formula; space group; functional; result
Ba3AuIn2; C2/c; r²SCAN; theoretical band gap with spin-orbit coupling 0.00 eV
B2 ZrPt; -; r²SCAN; "absorption of a small sphere in water (400 to 700 nm) 30 μm²/μm³; absorption of a small sphere in water (700 to 1350 nm) 3.9 μm²/μm³"